Task: estimate the DD-PBE0 on HSE06 geometries result for a titanium substitutional on hafnium (TiHf) in m-hafnium oxide (charge -1, spin 1/2, about C1 symmetry, nucleus: Ti with 7 O at 2.03 to 2.32 Å, part of the defect and with the most spin) (remark: transition-metal guests' couplings missed their lab check; the orbital term is left out, and may be large).
Answer: A_dip(⁴⁷Ti) (A∥ = A_iso + 2A_dip) 16.5 MHz